{"compound": "bare Si(100) in the p(2×2) buckled-dimer reconstruction", "system": "C atom (bonded to 3 H and N) of intact adsorbed HNEtMe, coverage 0.85 per nm²", "method": "r2SCAN+rVV10", "C-H bond distance [Å]": 1.09, "C-N bond distance [Å]": 1.49, "height z (z = 0 at the top heavy atom of the adsorbate-free surface) [Å]": 2.4}
{"compound": "dehydrated amorphous SiO2 surface exposing strained silicon atoms and bearing 1.4 free OH groups per square nanometer", "system": "C atom (bonded to H and 2 N; C-N 1.31 to 1.37 Å) of intact adsorbed 1,2,4-triazole, coverage 0.69 per nm²", "method": "r2SCAN+rVV10", "remark": "one small patch, and a learned potential made the glass; the surface is metastable, as it has a lower form", "C-H bond distance [Å]": 1.08, "height z (z = 0 at the top heavy atom of the adsorbate-free surface) [Å]": 0.8}